First-principles data

* Si5Ge3 (space group P-43m): PET-MAD-S 1.6 (machine-learned potential) atomic volume 21.1 Å3/atom